{"formula": "BaIn2Sb", "sg": "P4mm", "case": "Ge substituting for In, 1 in 16", "xc": "r2SCAN+SOC", "mean density of states in a window of roughly ±0.4 eV centred on E_F [states/eV per atom]": 0.304}
{"formula": "CuCoNiS₄", "sg": "Imma, orthorhombic", "case": "neutral antisite cobalt on the nickel sublattice, supercell size: 28 atoms", "xc": "HSEsol", "mean density of states in a window of roughly ±0.4 eV centred on E_F [states/eV per atom]": 0.165}
{"formula": "CaPdIn", "sg": "P31m", "case": "Li substituting for Pd (next to 3 Ca and 6 In), 1 in 9", "xc": "OFR2", "mean density of states in a window of roughly ±0.4 eV centred on E_F [states/eV per atom]": 0.491}
{"formula": "L12 Ni₃In", "case": "antimony substituting for indium, 1 in every 8 substituted", "xc": "r²SCAN", "mean density of states in a window of roughly ±0.4 eV centred on E_F [states/eV per atom]": 0.723, "net spin magnetic moment per cell [Bohr magnetons]": 6.449, "highest spin magnetic moment among all atomic sites [Bohr magnetons]": 0.339}
{"formula": "L12 VIr₃", "case": "gold substituting for iridium, 1 in every 24 substituted", "xc": "HISS", "mean density of states in a window of roughly ±0.4 eV centred on E_F [states/eV per atom]": 0.377}
{"formula": "KCuF3", "sg": "Pm-3m", "case": "neutral H interstitial, 40-atom cell", "xc": "r²SCAN", "mean density of states in a window of roughly ±0.4 eV centred on E_F [states/eV per atom]": 0.351}
{"formula": "HfTiIr₄Zn₂", "sg": "P4/mmm, tetragonal", "case": "neutral zinc monovacancy (site 1 of 2), supercell size: 32 atoms", "xc": "TM", "mean density of states in a window of roughly ±0.4 eV centred on E_F [states/eV per atom]": 0.258}
{"formula": "Pt₂Si", "sg": "I4/mmm, tetragonal", "xc": "HISS", "mean density of states in a window of roughly ±0.4 eV centred on E_F [states/eV per atom]": 0.198}